Task: estimate the DFT-PBEsol result for C4H7BrINTe2 (Cc) (uniaxial strain ∥ [001]: -1%).
Answer: calculated electronic band gap 1.57 eV

Q: What does DFT-PBEsol give for Sr3N2 (C2/m) (+1.5% uniaxial strain along [100])?
A: The hole effective mass (harmonic mean over directions) is 1.392 m_0, the strain energy Es is 0.446 meV atom⁻¹ and the uniaxial tensile stress (negative in compression) is 0.472 GPa.

Task: estimate the DFT-r2SCAN result for antimony phosphide (SbP) (C2/m) (P = 1 GPa).
Answer: mean atomic volume 26.9 Å³ per atom

Q: What does DFT-HSE06 give for Co2InAg3Ru4 intermetallic (Amm2) (cell parameters taken from Co2InAg3Cu4)?
A: The magnetization M is 1.13 μB per atom.

Q: What does BEEF-vdW give for Li2GeCl4 (I4/mmm) (cell parameters taken from Li2GeBr4)?
A: The electron band mass is 0.39 m_0.

Q: What does DFT-PBEsol give for Fe4Co3Ni intermetallic (I4/mmm) (cell parameters taken from Fe4Ir3Ni)?
A: The mean distance to the closest neighbouring atom is 2.568 Å and the avg. NN distance at the Co site (12 neighbors) is 2.580 Å.

Q: What does MACE-MPA-0 (machine-learned potential) give for hafnium zirconium iron germanide (Hf2ZrFe4Ge4) (Immm)?
A: The lowest optical-branch frequency at the BZ center (negative for an imaginary mode) is 45.98 cm-1.

Task: estimate the DFT-r2SCAN result for MnFe8Pt3 intermetallic (P2/m) (remark: not the ground state; doubtful: it relaxed to a cell whose proportions differ from the given one's by over 8%).
Answer: K0 176 GPa

Q: What does DFT-r2SCAN give for tin cadmium telluride (SnCd4Te5) (R3m)?
A: The electron band mass is 0.17 m_0.

Task: estimate the PET-OMat-S (machine-learned potential) result for TaPd9Ga2 (P4/mmm).
Answer: mean atomic volume 15.3 Å³ per atom

Q: What does PET-OMat-S (machine-learned potential) give for HgBe3S3Se (Pmm2) (remark: without LO-TO splitting)?
A: The highest phonon wavenumber at q = 0 (without LO–TO splitting) is 600 cm-1.

Task: estimate the SCAN+rVV10 result for chromium boride (Cr5B3) (I4/mcm).
Answer: DOS within ~0.4 eV of EF 0.734 states/eV per atom